ErY15Ni15ThO56 [R-3m]; r²SCAN+U; density 6.02 g/cm³